Computed values

When the orthorhombic Sc2 Se1 (100) surface (Pnma, No. 62) (14.4 Å film) is calculated with r²SCAN, the density of states within about 0.2 eV of the Fermi energy is 0.974 states/eV per atom.

When orthorhombic Ag1 Cu3 Ga8 V2 Zr2 (Fmm2, No. 42) is calculated with HSE (remark: doubtful: the cells may be in different spin or electronic states, so their differences needn't come from the stated change), the density of states within about 0.4 eV of the Fermi energy is 0.410 states/eV per atom and the enthalpy of mixing ΔH_mix from the P4mm end members ZrVCu2Ga4 and ZrVAg2Ga4 is 34.57 meV per atom.

When Rh substituting for Te in TeO3 (R-3c) (1 in 8) is calculated with vdW-DF-cx, the M_tot per cell is 2.999 μB and the maximum atom-resolved spin moment is 1.119 μB.

When the tetragonal Ge1 Ru4 Si3 (110) surface (P4/mmm, No. 123) (10.4 Å film) is calculated with r²SCAN, the density of states within about 0.2 eV of the Fermi energy is 0.333 states/eV per atom.

When Bi substituting for Al (site 1 of 2) in D022 VAl3 (1 in 27) is calculated with HSE (remark: doubtful: the average over energy may be far from the value at the Fermi level itself, and can even change the other way), the density of states within about 0.4 eV of the Fermi energy is 0.198 states/eV per atom.

We ran OFR2 on the point defect Cu(i)^0 in monoclinic O4 Rh1 Ta1 (P2/c, No. 13) (48-atom cell, from the pure elements) (remark: doubtful: it includes the strain energy of another functional's geometry) and found that its defect formation enthalpy ΔHf is 3.3 eV.

When cubic As1 Cr1 Te1 (P213, No. 198) is calculated with PET-OMat-S (machine-learned potential), the formation energy per atom is -0.1 eV atom⁻¹.

When the monoclinic Ge2 Si2 Sn1 (100) surface (C2/m, No. 12) (10.1 Å film, hydrogen-capped) is calculated with r²SCAN, the ionization potential (IP) is 4.7 eV.

We ran r²SCAN on the point defect V(In)^0 (site 1 of 7) in monoclinic As3 In7 P4 (Cm, No. 8) (42-atom cell) (remark: doubtful: the moment doesn't fit the electron count, so bands are partly filled on this k-mesh) and found that its M_tot per cell is 0.705 μB and its maximum atom-resolved spin moment is 0.128 μB.

We ran GGA-PBEsol on a neutral O vacancy (site 5 of 12) in ZnV2O4 (P3m1) (42-atom cell) and found that its density of states within about 0.4 eV of the Fermi energy is 0.482 states/eV per atom, its electron spin polarization in an energy window around EF is 38.54 %, its M_tot per cell is 14.28 μB and its maximum atom-resolved spin moment is 1.577 μB.

When the point defect Zn(Ag) in tetragonal Ag1 La5 Sn2 (I4/mmm, No. 139) (1 in 4) is calculated with GGA-PBEsol, the density of states within about 0.4 eV of the Fermi energy is 1.059 states/eV per atom.

When the trigonal Al2 C2 La1 (10-11) surface (P-3m1, No. 164) (11.0 Å film) is calculated with GGA-PBEsol, the surface energy σ is 1.4 J/m2.

We ran r²SCAN on tetragonal Al8 Co1 Ni3 Ru4 (I4/mmm, No. 139) and found that its density of states within about 0.4 eV of the Fermi energy is 0.227 states/eV per atom and its enthalpy of mixing ΔH_mix from the P4/mmm end members RuCoAl2 and RuNiAl2 is -9.268 meV per atom.

We ran HSE on the point defect Se(P) (site 2 of 4) in monoclinic As1 Ga2 P1 (Pm, No. 6) (25% Se) and found that its calculated largest spacing between adjacent energy levels near the Fermi level is 0.898 eV and its calculated E_LUMO − E_HOMO is 0.000 eV. When undoped GaP0.5As0.5 (alloy, F-43m) is measured, the band gap is 2.05 eV.

When the point defect Ga(P)^0 (site 2 of 5) in monoclinic As2 Ga4 In3 P5 (Cm, No. 8) (42-atom cell) is calculated with GGA-PBEsol (remark: doubtful: it relaxed to a cell whose proportions differ from the given one's by over 8%), the calculated E_LUMO − E_HOMO is 0.000 eV.

We ran r2SCAN+rVV10 on the point defect Ni(Au) in tetragonal Au1 Cr1 Pt6 (P4/mmm, No. 123) (1 in 4) and found that its substitution energy E_sub is -0.4 eV.

When the point defect Mn(Ti) in tetragonal Hf1 Ir4 Ti1 Zn2 (P4/mmm, No. 123) (1 in 4) is calculated with GGA-PBEsol (remark: doubtful: the average over energy may be far from the value at the Fermi level itself, and can even change the other way), the density of states within about 0.4 eV of the Fermi energy is 0.200 states/eV per atom.

We ran HSE on the point defect Ga(Sb)^0 (next to 3 Al and 1 Ga) in monoclinic Al2 Ga1 Sb3 (P2, No. 3) (24-atom cell) and found that its calculated largest spacing between adjacent energy levels near the Fermi level is 0.755 eV and its calculated E_LUMO − E_HOMO is 0.000 eV.

We ran HSE on the monoclinic Ir1 Pd1 Si2 (010) surface (P21/m, No. 11) (3.5 Å film) and found that its E_vac − EF is 4.7 eV.

We ran HSE on the (100) surface of Fe3N2 (Pnma) (8.5 Å film) and found that its calculated band-gap energy is 0.0 eV.

We ran SG4 on the rhombohedral Co1 Ge2 Pd1 Si2 (11-20) surface (R3m, No. 160) (4.0 Å film) and found that its density of states within about 0.2 eV of the Fermi energy is 0.506 states/eV per atom.

When a (101) film of LaPdBi2 (about 8 Å thick (on the ordered crystal's own axes), with Sb for the outermost Bi) is calculated with GGA-PBEsol, the E_vac − EF is 4.2 eV.

When monoclinic Ba1 Mg1 O7 Si2 Sr1 (P21, No. 4) is calculated with r²SCAN, the calculated band-gap energy is 5.2 eV.

We ran r²SCAN on a neutral Sn vacancy in AgGa6Sn (P4/mmm) (32-atom cell) and found that its mean outward displacement of first-shell atoms from the defect site is -0.309 angstrom and its maximum host-atom displacement Δr_max is 1.006 angstrom.

When the trigonal Cu4 Ga1 Pd7 (10-10) surface (P-3m1, No. 164) (3.7 Å film) is calculated with HISS, the E_vac − EF is 4.5 eV.

We ran r²SCAN on P substituting for Se (site 3 of 5) in Cd6Se5Te (Pm) (1 in 10) (remark: doubtful) and found that its M_tot per cell is 0.500 μB and its maximum atom-resolved spin moment is 0.107 μB.

When a neutral S-on-Pb antisite in PbSnSSe (P21/m) (32-atom cell, from the pure elements) is calculated with HSE (remark: doubtful: it includes the strain energy of another functional's geometry), the defect formation enthalpy ΔHf is 2.8 eV.

When the point defect Te(S) in tetragonal Al2 S1 Se2 (I41md, No. 109) (1 in 6) is calculated with DFT-LDA (remark: doubtful: it includes the strain energy of another functional's geometry), the substitution energy E_sub is 1.1 eV.

When the point defect O(i)^0 in rhombohedral As5 In8 P3 (R3m, No. 160) (48-atom cell) is calculated with r²SCAN, the maximum host-atom displacement Δr_max is 0.644 angstrom.

We ran TM on tetragonal Ge1 La1 N1 Pt1 (P4/nmm, No. 129) and found that its density of states within about 0.4 eV of the Fermi energy is 0.347 states/eV per atom.

We ran r2SCAN+rVV10 on the monoclinic Ir1 V9 (010) surface (C2/m, No. 12) (6.3 Å film) and found that its density of states within about 0.2 eV of the Fermi energy is 1.290 states/eV per atom.

When the orthorhombic Ca1 H4 Pt1 (100) surface (Immm, No. 71) (3.9 Å film) is calculated with r²SCAN, the surface energy σ is 0.4 J/m2.